Calculations on a sheet of HfSe2 with r²SCAN+rVV10 yield an ionization potential of 5.95 eV.